Computed values

compound  symmetry  case  method  remark  radial force constant k$_r$ between Au and each of its 3 nearest Si neighbours [eV/Å²]  radial force constant k$_r$ between Au and each of its 3 nearest Ge neighbours [eV/Å²]
zinc-blende GeSi  F-43m  interstitial Au, ordered model, charge +1  HSE06  rough, as an atom is too loosely held to be harmonic  5.5  5.6